{"formula": "germanium (Ge)", "sg": "Fd-3m", "case": "Ti_Ge at the (111) intrinsic stacking fault, 0 charge state, referenced to the corresponding site in the bulk", "xc": "PBEsol on rescaled r2SCAN geometries (VASP)", "remark": "not checked against measurements", "site energy (0.4 Å from the fault's middle, in hexagonal stacking) [eV]": -0.201, "site energy (2.9 Å from the fault's middle, in hexagonal stacking) [eV]": -0.150}
{"formula": "Al", "sg": "Fm-3m", "case": "Ca on Al's site at the coherent twin boundary on (111), relative to its site in the bulk", "xc": "RPBE on rescaled r2SCAN geometries (VASP)", "remark": "not checked against measurements; the reference site may not be converged", "site energy (0.0 Å from the fault's middle, in hexagonal stacking) [eV]": -0.051, "site energy (2.3 Å from the fault's middle, in cubic stacking) [eV]": -0.116}
{"formula": "gallium monophosphide (GaP)", "sg": "F-43m", "case": "C substituting for Ga at the (110) antiphase boundary, after in-plane rigid-body translation from the ideal structure, charge state +1, relative to the same site in the bulk", "xc": "PBEsol on rescaled r2SCAN geometries (VASP)", "remark": "not checked against measurements; the reference site may not be converged", "site energy (0.9 Å from the fault's middle, beside 3 P and 1 Ga) [eV]": -0.693, "site energy (2.9 Å from the fault's middle, beside 4 P) [eV]": 0.203}
{"formula": "SiC", "sg": "P63mc", "case": "Sb on Si's site at the single Shockley stacking fault (3,1) on (0001), 4H polytype, Zhdanov numbers counted towards the Si face, charge +1, relative to its hexagonal site in the bulk on the polar fault's lower-energy side", "xc": "HSE06 on r2SCAN geometries (VASP)", "remark": "not checked against measurements; uncertain by about 0.005 eV from the potential step across the fault", "site energy (0.9 Å from the fault's middle towards the anion face, in cubic stacking) [eV]": 0.057, "site energy (1.6 Å from the fault's middle towards the cation face, in hexagonal stacking) [eV]": 0.079, "site energy (3.5 Å from the fault's middle towards the anion face, in cubic stacking) [eV]": 0.024}
{"formula": "gallium monoarsenide (GaAs)", "sg": "F-43m", "case": "substitutional Fe solute on the Ga site at a coherent (111) twin boundary, rotation twin boundary, defect charge 0, with respect to the same defect in the bulk", "xc": "r2SCAN (VASP)", "remark": "not checked against measurements", "site energy (1.2 Å from the fault's middle towards the anion face, in hexagonal stacking) [eV]": -0.026, "site energy (2.0 Å from the fault's middle towards the cation face, in cubic stacking) [eV]": -0.006, "site energy (4.5 Å from the fault's middle towards the anion face, in cubic stacking) [eV]": -0.003, "site energy (5.3 Å from the fault's middle towards the cation face, in cubic stacking) [eV]": 0.003}
{"formula": "elemental silicon (Si)", "sg": "Fd-3m", "case": "Pd occupying an interstitial site at a (111) extrinsic fault, defect charge 0, most favorable bulk site taken as zero", "xc": "HSE06 on r2SCAN geometries (VASP)", "remark": "not checked against measurements", "site energy (2.1 Å from the fault's middle, beside 6 Si) [eV]": -0.047}
{"formula": "InP", "sg": "F-43m", "case": "P vacancy at the intrinsic stacking fault on (111), charge +1, relative to its site in the bulk on the polar fault's lower-energy side", "xc": "PBEsol on rescaled r2SCAN geometries (VASP)", "remark": "not checked against measurements; the reference site may not be converged; a lower structure may be missing; uncertain by about 0.005 eV from the potential step across the fault", "site energy (0.4 Å from the fault's middle towards the anion face, in hexagonal stacking) [eV]": -0.056, "site energy (3.0 Å from the fault's middle towards the cation face, in hexagonal stacking) [eV]": -0.039}
{"formula": "elemental ruthenium (Ru)", "sg": "P63/mmc", "case": "In solute atom at the (0001) surface, stepped (01-19), unreconstructed, step type: A (close-packed, square microfacet), step sequence: alternating A/B, avg. terrace width: 10.5 Å, In line density: 1 per 8.1 Å of step, reference state: In occupying a top-layer Ru lattice site at the terrace center", "xc": "RPBE on rescaled PBEsol geometries", "remark": "not checked against measurements", "site energy (in place of a step-edge Ru atom) [eV]": -0.26, "site energy (in place of a top-layer Ru atom at the step's foot) [eV]": 0.70, "site energy (attached to the step as an adatom, with the extra Ru atom at the bulk's energy) [eV]": -0.23, "site energy (as an adatom on the terrace, with the extra Ru atom at the bulk's energy) [eV]": 0.55}